According to r²SCAN on r²SCAN+rVV10 geometries, a surface Hf atom (bonded to 4 O and 3 Cl, and to F of the adsorbate; 2.0 Å below the adsorbate-free surface's top heavy atom) beside reacted HF (split into F (on Hf) and H (on Cl)) on chlorinated monoclinic HfO2(-111), with 2.3 terminal Cl and 6.9 bridging Cl per nm² (coverage 0.76 per nm²) (remark: other products may be lower) has a ground-state q$_{Bader}$(Hf) of 2.61 e and a final-state Bader charge of Hf, including the core-hole charge of 2.71 e.

At the RPBE//r²SCAN+rVV10 level, the reaction O-H* + SiCl4 + NMe3 → O-SiCl3* + NMe3·HCl (first ligand exchange) on α-cristobalite SiO2(101) with 4.9 single silanols per nm² (1.63 nm² cell) (remark: r2SCAN+rVV10 missed its lab check on barriers; a lower path may exist) shows an E$_{a}$ (from the adsorbed state) of 1.30 eV, an energy of the activated complex with the isolated reactants taken as zero of 1.24 eV, an E(TS) − E(adsorbed products) of 2.27 eV and an overall activation energy (maximum energy increase from any state to any later state, including desorption) of 1.30 eV.

According to r²SCAN on HSE06 geometries, Be at the In position (Be$_\text{In}$) in bixbyite diindium trioxide (charge 0, spin 1/2, on the In site with 6 O at a mean 2.19 Å, about C1 symmetry, nucleus: O with 3 In at 2.18 to 2.25 Å, with the most spin) (remark: a lower, rearranged state exists) has a ¹⁷O NQCC of -10.9 MHz and a N↑ − N↓ in the atom's Voronoi cell of 0.760 electrons.

At the hybrid DFT (HSE06) level, Mg on Al's site next to Zn on Al's site in α-Al2O3 (R-3c) (charge -1, spin 1/2, about C1 symmetry) (remark: HSE06, which gave the structure, may spread the hole too far) shows a N↑ − N↓ summed over all Al atoms of -0.01 electrons, a N↑ − N↓ summed over all Mg atoms of 0.00 electrons, a N↑ − N↓ summed over all O atoms of 0.91 electrons and a N↑ − N↓ summed over all Zn atoms of 0.10 electrons.

According to hybrid DFT (HSE06), Mg on Si's site next to Mg on Si's site in 4H-SiC (P63mc) (4H polytype, charge -1, spin 3/2, on the hexagonal site of Si and the quasi-cubic site of Si, about C1 symmetry) has a N↑ − N↓ summed over all C atoms of 2.74 electrons, a N↑ − N↓ summed over all Mg atoms of 0.17 electrons and a N↑ − N↓ summed over all Si atoms of 0.09 electrons.

At the r²SCAN+rVV10 level, a 3-atom Al cluster on Si(111), with one H on each top Si atom (remark: this method missed its lab check; reactions weren't searched for, so a lower one may exist) shows an energy difference E(surface bonds broken) − E(lowest intact form) of -2.34 eV.

According to r²SCAN+rVV10, a 2-atom gold nucleus on the clean RuO$_{2}$(110) surface (without surface reaction) (remark: this method missed its lab check; the slab's magnetism may be an artefact) has an energy change on going from the flat-lying to the heaped or upright form of 1.32 eV.

At the DFT (r2SCAN) level, tungsten at the Σ3 (111)[1$\bar{1}$0] symmetric tilt grain boundary in fcc iridium (0.77 nm² per solute atom) (remark: not checked against measurements) shows a surface binding energy of the solute relative to a substitutional site in bulk Ir, negative for binding, at the most stable site on either fracture surface of -0.36 eV.

At the optB88-vdW//rev-vdW-DF2 level, the reaction Ni(acac)2(g) + 1/3 Si3H8(g) → NiSi(s) + 2 Hacac(g) + 1/3 H2(g) (Hacac: acetylacetone (enol), acac: acetylacetonate) (remark: this method missed its lab check, putting depositions too far uphill) shows a reaction energy from total electronic energies of -1.43 eV, a thermodynamic driving force as ΔG of reaction at 200 °C, each gas at 1 bar of -2.08 eV, a thermodynamic driving force as ΔG of reaction at 300 °C, each gas at 1 bar of -2.22 eV and a thermodynamic driving force as ΔG of reaction at 400 °C, each gas at 1 bar of -2.36 eV.